Simulation summary

Au1 Ru2 Y3 in P4/mmm, No. 123, (110) facet, 12.0 Å film by rev-vdW-DF2 (remark: doubtful) → density of states within about 0.2 eV of the Fermi level 0.699 states/eV per atom
Fe1 P1 Re1 in Pnma, No. 62, (010) facet, 3.7 Å film by PBEsol → net magnetic moment 0.83 μB/atom
Al2 O1 Zr3 in P4132, No. 213 by LDA → computed band gap 0.00 eV
Mo1 Nb5 in P4/mmm, No. 123, (110) facet, 9.2 Å film by HISS → density of states within about 0.2 eV of the Fermi level 0.759 states/eV per atom
Ag6ZnGa in P4/mmm, Cd substituting for Ga, 1 in 4 by LDA → density of states within about 0.4 eV of the Fermi level 0.295 states/eV per atom
As2 Rb2 Si1 in Ibam, No. 72, neutral native Si interstitial (Si_i), 30-atom cell by HSE06 → computed widest gap near the Fermi level 1.579 eV, computed gap between filled and empty levels 1.579 eV
Ag4 Cu5 in C2/m, No. 12 by PET-OMat-S (machine-learned potential) → formation energy 0.06 eV/atom
Al1 In5 P6 in Pmm2, No. 25, Hg substitutional on In (Hg_In) (site 2 of 3), 1 in 10 by SCAN+rVV10 (remark: doubtful: it includes the strain energy of another functional's geometry) → substitution energy 1.71 eV
Cl6 Fe1 Fr2 Na1 in Fm-3m, No. 225, (110) facet, 7.3 Å film by optPBE-vdW → ionization energy 6.23 eV
Cs2PbCl6 in P-3m1, (10-10) surface, 12.6 Å film by PBEsol → computed smallest direct gap 1.486 eV
RhNi4 in I4/m by r²SCAN → lattice constant a 5.642 Å, lattice constant c 3.555 Å, density 9.910 g/cm³, mean distance to the nearest neighbour 2.482 Å, mean distance from Ni to its 12 nearest neighbours 2.518 Å
Br2 H2 O2 Pb1 Sr1 in Cm, No. 8, (010) facet, 6.0 Å film by TM → electron affinity 2.05 eV
In6Te4Se3S in P1 by r²SCAN → volume 28.1 Å³/atom
Cu2CdGeS3Te in Cm by GW (G0W0@r²SCAN) → computed smallest direct gap 0.971 eV
Ga2 Mo1 Ti2 in P4/mbm, No. 127, (101) facet, 12.1 Å film by r²SCAN → mean distance to the nearest neighbour 2.538 Å, distance between the film's outermost nuclei 11.28 Å, shortest distance between two atoms 2.464 Å
Ca4 Ga3 Mg1 in P4/mmm, No. 123 by r²SCAN → lattice constant a 5.286 Å, lattice constant c 7.302 Å
Al1 Ga2 In2 Sb5 in I-4m2, No. 119 by PBEsol → bulk modulus 47 GPa
Br2 Cl4 Rb2 Ti1 in I4/mmm, No. 139 by PET-OMat-S+D3(BJ) (machine-learned potential) → formation energy -1.99 eV/atom
Ag4 As1 Cu2 P1 Se8 in C2, No. 5 by r²SCAN → mean distance from P to its 4 nearest neighbours 2.257 Å, mean distance from As to its 4 nearest neighbours 2.384 Å
LaIr2CoAl4 in R-3m, neutral Al vacancy (13-fold site), 32-atom cell by vdW-DF → density of states within about 0.4 eV of the Fermi level 0.534 states/eV per atom
Sn1 Ta8 in I4/mmm, No. 139 by PBEsol (remark: without LO-TO splitting) → highest zone-center phonon frequency 178 cm-1
C4 Nb1 Ta2 V1 in R3m, No. 160 by PBEsol → density of states within about 0.2 eV of the Fermi level 0.387 states/eV per atom, shear modulus (Hill average) 222.1 GPa, Young's modulus (Hill average) 543.9 GPa, elastic constant C11 613.2 GPa, elastic constant C12 168.5 GPa, elastic constant C13 207.8 GPa
ThCr2Si2-type SrRh2As2, (101) facet, 15.2 Å film by PBEsol → work function 4.23 eV
Br4 Cl2 Pd1 Rb2 in I4/mmm, No. 139 by PBEsol → lowest optical phonon at the zone centre (negative if imaginary) 22.92 cm⁻¹